Simulation summary

LaGaSe3 [Imma, orthorhombic] by PET-OMAD-S (machine-learned potential) → minimum optical phonon frequency ω_min at the Γ point (imaginary modes negative) -54.06 1/cm
R8 Si [R-3], +2% biaxial strain in the (0001) plane by PET-MAD-S 1.6 (machine-learned potential) → minimum optical phonon frequency ω_min at the Γ point (imaginary modes negative) 150.7 1/cm
TaWS4, freestanding sheet, isotropic in-plane strain of +4.5% by PBE → minimum optical phonon frequency ω_min at the Γ point (imaginary modes negative) 107.3 1/cm
strontiofluorite (SrF2), +1% equibiaxial strain in (110) by LDA → minimum optical phonon frequency ω_min at the Γ point (imaginary modes negative) 225.5 1/cm
VW3 [Cmmm, orthorhombic], +2.4% biaxial strain in (010), no Poisson relaxation by PBEsol → minimum optical phonon frequency ω_min at the Γ point (imaginary modes negative) 87.55 1/cm
SiS2-type BeCl2 by MACE-MPA-0+D3(BJ) (machine-learned potential) → minimum optical phonon frequency ω_min at the Γ point (imaginary modes negative) 63.30 1/cm
WMoS2Te2 [P-6m2], -0.5% uniaxial strain along [0001] by PBE+D3(BJ) → minimum optical phonon frequency ω_min at the Γ point (imaginary modes negative) 36.61 1/cm
LiCuFBr [P3m1, trigonal] by PBEsol → minimum optical phonon frequency ω_min at the Γ point (imaginary modes negative) -75.25 1/cm
PdNi3Ge4 [Pm, monoclinic] by PET-OMat-S (machine-learned potential) → minimum optical phonon frequency ω_min at the Γ point (imaginary modes negative) 92.75 1/cm
Ca2BiTaO6 [Pmm2, orthorhombic] by r²SCAN → minimum optical phonon frequency ω_min at the Γ point (imaginary modes negative) -149.8 1/cm
Ge3Si [P-6m2, hexagonal], +2% [0001] uniaxial strain, lateral dimensions fixed by Tersoff (force field) → minimum optical phonon frequency ω_min at the Γ point (imaginary modes negative) 77.29 1/cm
dhcp Al [P63/mmc], +1% biaxial strain in the (0001) plane by EAM (force field) → minimum optical phonon frequency ω_min at the Γ point (imaginary modes negative) 57.51 1/cm